Calculated properties

TaVCN (P31m), +1.5% uniaxial strain along [11-20]
functional: r2SCAN meta-GGA
average volume per atom: 10.2 Å³/atom

In2AsSb (P-4m2), +1% biaxial strain in the (001) plane
functional: PET-OMAD-S (machine-learned potential)
average volume per atom: 31.6 Å³/atom

MgCdSTe (P3m1), (0001) biaxial strain, ε = +2%
functional: PBE+D3(BJ)
average volume per atom: 29.5 Å³/atom

Zn2SSe (P-4m2)
functional: LAK
average volume per atom: 22.0 Å³/atom